DFT results

Compound	Symmetry	System	Functional	Remark	Result
the reaction CH3C(O)CC(CH3)O* → CH3CCC(CH3)O* + O* on Mo(110)	-	-	rev-vdW-DF2	-	TS C···O distance (bond cleavage) 1.88 angstrom; abs(ν_imag) at the TS, rigid slab 370 cm^-1; Q_ads^TS (Bader, net) -2.15 e; ZPE correction to Ea,fwd -0.06 eV
single Cu adatom at an A-type step on Cu(111) with Ge in every other edge site	-	-	transition-state theory on PBEsol with r2SCAN+rVV10's prefactor	the same calculation in r2SCAN+rVV10 missed its lab check on barriers; the added element's arrangement is assumed; the prefactor is assumed, and may be tenfold off; only a scale, as the barrier is under 3 kT	interlayer mass-transport rate per path, exchange mechanism, downward, at 400 °C 1.8e+11 s⁻¹
aqueous [Au(C6H4N3)(H2O)]	-	linear, singlet, ligand bound by 1 ring N; ligand, in any protonation state: benzotriazole	B3LYP-D4/C-PCM with no outer waters	-	maximum harmonic frequency ω_max 3782 cm^-1
low-density a-InGaZnO₄ model with ρ = 5.53 g·cm⁻³	-	Ga atom (bonded to 4 O; 3.59 Å from the defect) at interstitial H (charge -1; as H on metal; nearest metals Zn at 1.7 Å, In at 1.9 Å, Zn at 2.9 Å, In at 2.9 Å and In at 3.4 Å)	HSE06 on r2SCAN geometries	such values missed their lab check; a learned potential made the glass; usually not the lowest form at this charge; the sign means little, as η is near 1	gallium-71 quadrupolar coupling C_Q 13.8 MHz
tantalum arsenide	I4₁md	freestanding 1.28-nm-diameter nanowire oriented along the [110] direction, 36 atoms per repeat, as Ta18As18, 300 K, current along the wire	RPBE on rescaled r2SCAN geometries	not checked against measurements; partly reconstructed from the ideal cut; the k-mesh may miscount a channel	Sharvin conductance 4.12 G₀; ballistic Landauer conductance per cross-sectional area G/A 0.244 ×10¹⁵ S/m²; per-area ballistic conductance ratio (G/A)/(G/A)_bulk 5.60; conductivity ratio σ/σ_bulk assuming equal, constant relaxation times 2.14
gas-phase dissociative ionization e⁻ + SiMe2Br2 → SiMeBr2 + CH3⁺ + 2 e⁻	-	-	CCSD(T)//ωB97X-D3(BJ)	not checked against measurements	Eth (thermochemical, 0 K) 13.71 eV
breakup of surface-bound SiI₂OC(CH₃)(CHC(CH₃)(O)) into surface-bound acac and SiI₂ fragments on the IrSi(011) slab terminated by silicon (bulk cell edges b < a < c)	-	acac: acetylacetonate	RPBE//rev-vdW-DF2	-	transition-state energy relative to the adsorbed reactant 0.81 eV
amorphous SiO2 between Ru(0001) electrodes with 1.1 more O per nm²	-	Si atom (bonded to 4 O at 1.61 to 1.65 Å; 2.7 Å into the amorphous SiO2 from the electrode's outer plane) in a stack	PBEsol ΔSCF on r2SCAN geometries	atoms' shifts narrowly missed their lab check; one small model of the interface; the oxide's binding energies are probably too high	Si 2p CEBE (zero at EF, scale calibrated to one measured line) 101.88 eV
Y-Ta co-doped m-Hf₀.₅Zr₀.₅O₂ (P21/c), 6.25 cat% Y and 6.25 cat% Ta	-	clamped to the polar phase's (001) plane at +2% biaxial strain, in its own lowest orientation, one quasi-random Hf14Zr14Y2Ta2O64 cell	r2SCAN+rVV10	-	mean atomic charge of Y from Bader analysis 2.24 e; mean atomic charge of Hf from Bader analysis 2.72 e; mean atomic charge of Zr from Bader analysis 2.68 e; mean atomic charge of Ta from Bader analysis 3.04 e; mean atomic charge of O from Bader analysis -1.35 e
gaseous Nb(NMe2)5	-	name: pentakis(dimethylamido)niobium	binary-encounter-Bethe (BEB) theory on Hartree-Fock orbitals with an ωB97M-V threshold	not checked against measurements; Hartree-Fock's electronic state may differ from DFT's	total electron ionization (EI) cross-section maximum 44.2 Å²; E(σ_max) for electron-impact ionization 76 eV
pristine W(110)	-	Cl atom (bonded to Hf) of intact adsorbed HfCl4, coverage 0.88 per nm²	r2SCAN on r2SCAN+rVV10 geometries	-	ground-state Bader charge of Cl -0.63 e
the gas-phase reaction InMe2(SiCl3) → InMe2 + SiCl3	-	-	a collision-limit estimate on CCSD(T)//PBE0-D3(BJ)	not checked against measurements	maximum possible log10 k∞ at 200 °C, k∞ in s⁻¹ -11.9; maximum possible log10 k∞ at 300 °C, k∞ in s⁻¹ -6.6; maximum possible log10 k∞ at 400 °C, k∞ in s⁻¹ -2.8
Al-terminated RuAl(100) with subsurface interstitial C	-	1.4 C atoms/nm², most stable site up to 2.15 Å deep	BEEF-vdW on rescaled rev-vdW-DF2 geometries	the same calculation in rev-vdW-DF2 missed its lab check on pure metals	energy of absorption of carbon with respect to gaseous CH₄ minus 2 H₂ (negative when exothermic) 3.21 eV; energy difference ΔE with respect to C at the surface adsorption site 0.71 eV
hydroxylated α-cristobalite SiO₂(101) (4.9 OH/nm², single silanols)	-	etch step (*O)3SiF + CF2(g) → (*O)2SiF-CF2-*O (CF2 inserting into the Si-O back bond), 1.63 nm² cell	HSE06-D3(BJ)//r2SCAN+rVV10 with a ωB97M-V cluster correction	r2SCAN+rVV10 missed its lab check on barriers	barrier height ΔE‡ above the adsorbed pre-reaction complex 1.02 eV; TS energy relative to isolated reactants 0.61 eV; reverse activation energy 1.15 eV
amorphous multicomponent oxide with In, Ga and Zn cations in a mole ratio of 2:1:1	-	Zn atom (bonded to 4 O at 1.89 to 2.25 Å), defect-free, quenched sample 7	HSE06 on r2SCAN geometries	such values missed their lab check; a learned potential made the glass	zinc-67 quadrupolar coupling C_Q -35.9 MHz
gas-phase diatomic RuCl dissociating to Ru + Cl	-	-	r2SCAN-D4//ωB97X-D3(BJ)	not checked against measurements; includes a large, rough spin-orbit shift; an atom's spin-orbit lowering may be too small	bond strength (BDE, 0 K) 3.76 eV
Si(001) 2×1 surface, H-terminated away from the reaction site, with one Sn atom in the nearest top-layer site of the same kind not bonded to the reaction site	-	reaction SiHCl3(g) → SiHCl2* + Cl* (dissociative adsorption) at the two atoms of one dimer (bare Si and bare Si), 2.36 nm² cell	rev-vdW-DF2//r2SCAN+rVV10	not checked against measurements	precursor-state adsorption energy before reaction (negative = bound) -0.38 eV; energy of the product relative to the separated reactants -2.28 eV
Ga₂O₃ (amorphous)	-	O vacancy holding one H (charge 0; as H on metal; the missing O was bonded to 3 Ga; nearest metals Ga at 1.2 Å, Ga at 1.8 Å, Ga at 2.5 Å, Ga at 3.1 Å and Ga at 3.2 Å)	DFT (r2SCAN)	not checked against measurements; a learned potential made the glass; this form is never the stable one in HSE06	rms width of the whole ESR spectrum from In, Ga and H hyperfine coupling 93.3 mT; second-moment width √M2 of the full In, Ga and H ESR hyperfine envelope omitting the nucleus with the largest share of M2 16.3 mT; normalized participation ratio of the spin density (~180-atom cell) 0.034
silicon nitride Si-N scission by HF₂⁻ with NH₄⁺ (aqueous, cluster model Si(NH₂)₂F-NHSiH₃)	-	3 further explicit waters, etchant at 1 mol/L, its parts already together, an alternative to the lowest path found, associative path	ωB97M-V/C-PCM//B3LYP-D4	this method missed its lab check; ωB97M-V's Si-N barriers are far below those from measured etch rates	Gibbs energy of activation at 25 °C taken as the largest increase from the reactants or any preceding minimum 51.7 kJ mol⁻¹
Si2Cl6 adsorbed on bare anatase TiO2(101)	-	coverage 0.86 per nm², intact	r2SCAN+rVV10	at best metastable, as a reacted form is lower in r2SCAN+rVV10	adsorption-induced deformation energy of the surface 0.05 eV; molecular deformation energy on adsorption 0.19 eV; E_int between the deformed adsorbate and surface -1.08 eV; non-local van der Waals contribution to the adsorption energy -0.57 eV
Rh(111) clean surface	-	reaction MoCl5 → MoCl4* + Cl* (dissociative adsorption), 0.99 nm² cell	RPBE//r2SCAN+rVV10	not checked against measurements; its electronic state is in doubt; r2SCAN+rVV10's magnetism here may be an artefact	precursor-state adsorption energy before reaction (negative = bound) -2.07 eV; energy of the product relative to the separated reactants -2.25 eV; energy of the product at the best site found, relative to the separated reactants -2.07 eV
wurtzite-type AlN with boron substituted on 25% of the cation sites	-	stress-free, one quasi-random Al36B12N48 cell, uniform polarization reversal through the layered hexagonal structure	DFT (r2SCAN)	the same calculation in r2SCAN+rVV10 missed its lab check; real films switch at far lower fields	theoretical intrinsic coercivity from the steepest slope of the polarization-reversal path, forward 29.2 MV/cm; backward-switching intrinsic Ec, from the steepest gradient of the energy–polarization path 32.6 MV/cm
the aqueous equilibrium [Sn(HO2)(OH)3(H2O)2] ⇌ [Sn(HO2)(OH)4(H2O)]⁻ + H⁺	-	ligand, in any protonation state: peroxide	LC-ωPBE-D3(BJ)/SMD//B3LYP-D4 with no outer waters and a literature proton hydration energy	the same calculation in ωB97M-V/SMD missed its lab check; the method's mean absolute error on like measurements is 4.1 log units	pK_a at 25 °C 5.6
O-site N in amorphous In-Zn mixed oxide ([In]:[Zn] = 2:1)	-	charge +1, as N bonded to an O, with O bonded to In at 2.17 Å, In at 2.25 Å, and N bonded to Zn at 2.01 Å, In at 2.17 Å, In at 2.34 Å	DFT (r2SCAN)	a learned potential made the glass	R_O-N 1.530 angstrom; highest harmonic wavenumber of the defect with the host atoms frozen 733 cm^-1; Bader charge q_Bader of that O -0.90 e; Bader charge q_Bader of that N -0.84 e
pristine Ru(0001)	-	ordered monolayer of the thiol C12H10S (R-SH → RS* + ½ H2, R = biphenyl-4-yl), 3.17 molecules per nm², 1 per cell	optB88-vdW on rev-vdW-DF2 geometries	this kind of calculation missed its lab check; such changes were mostly too negative; noisy by about 0.05 eV	work function change upon coating -1.44 eV
clean Si(001)-2×1 having a lone arsenic atom in the subsurface position just under the site	-	reaction SiH4(g) → SiH3* + H* (dissociative adsorption) at the two atoms of one dimer (bare Si and bare Si), 2.36 nm² cell	rev-vdW-DF2//r2SCAN+rVV10	not checked against measurements	precursor-state adsorption energy before reaction (negative = bound) -0.35 eV; energy of the product relative to the separated reactants -1.86 eV
amorphous multicomponent oxide with In, Ga and Zn cations in a mole ratio of 4:1:1	-	O atom (of a hydroxyl; neighbours In at 2.13 Å (which has 5 O), In at 2.25 Å (6 O), In at 2.53 Å (6 O); H at 0.978 Å; 0.98 Å from the defect) at interstitial H (charge +1; as a hydroxyl; nearest metals In at 2.4 Å, In at 2.6 Å, In at 2.7 Å, Zn at 2.7 Å and In at 3.1 Å)	DFT (r2SCAN)	not checked against measurements; a learned potential made the glass; without the cell's charged background, about 0.2 eV higher per unit of positive charge; with the core hole its sign may differ	O 1s binding energy shift in the initial-state approximation, relative to the O mean in the pristine film 1.16 eV; O 1s binding energy shift in the initial-state approximation, relative to the same atom without the defect 1.63 eV
Si₂H₆* + Cl* → SiH₃SiH₂* + HCl* on the Si-terminated PtSi(011) surface (b < a < c)	-	-	harmonic transition-state theory on RPBE//rev-vdW-DF2	only an estimate, as no saddle converged	log10 of the forward rate constant in s⁻¹ at 200 °C, per site at unit coverages 3.1; log10 of the forward rate constant in s⁻¹ at 300 °C, per site at unit coverages 4.6; log10 of the forward rate constant in s⁻¹ at 400 °C, per site at unit coverages 5.7; log10 of the reverse rate constant in s⁻¹ at 300 °C, per site at unit coverages 9.4
gas-phase dissociative electron attachment e⁻ + TiCl3(OPh) → TiCl2(OPh)⁻ + Cl	-	-	ωB97M-V//ωB97X-D3(BJ)	not checked against measurements	Eth (thermochemical, 0 K) 1.96 eV
TiCl₄ adsorbed at the bare (100) face of cubic TaN, distorted	-	coverage 0.65 per nm², intact	r2SCAN+rVV10	the thin slab distorts; the surface is metastable, as it has a lower form	shortest interfacial Ti-Ta bond, adsorbate Ti to substrate Ta 2.79 angstrom; shortest interfacial Cl-Ta bond, adsorbate Cl to substrate Ta 2.47 angstrom; shortest interfacial Ti-N bond, adsorbate Ti to substrate N 2.03 angstrom; maximum adsorption-induced Ti–Cl bond length change 0.297 angstrom
Sn substituting for one Mo atom at a depth of 5.0 Å in Si-terminated tetragonal MoSi₂(112)	-	-	RPBE on rescaled rev-vdW-DF2 geometries	the same calculation in rev-vdW-DF2 missed its lab check on pure metals	substitutional defect formation energy with chemical potentials from solid α-Sn and solid Mo 4.97 eV
amorphous WO3 with 4.1 OH per nm² (a model of tungsten's native oxide), carrying the product of O-H* + Ru(EtCp)2 → O-Ru(EtCp)* + EtCpH	-	reaction Ru(EtCp)* + H2 → RuH(EtCp)* + H* (with that H on an atom that held the fragment), 1.46 nm² cell, gas at 10 Pa	transition-state theory on optB88-vdW//r2SCAN+rVV10	not checked against measurements; may be too low, as electrons probably enter the slab's coarsely sampled conduction band; one patch of a glass that a learned potential made	Arrhenius Ea of the reaction from the adsorbed state at 250 °C 1.21 eV; log10[k(250 °C)/s⁻¹] for the adsorbed precursor state reacting 1.4; log10 of the reverse rate constant in s⁻¹ at 250 °C 9.0; log10(forward TOF / s⁻¹) at 250 °C, without the back reaction -6.4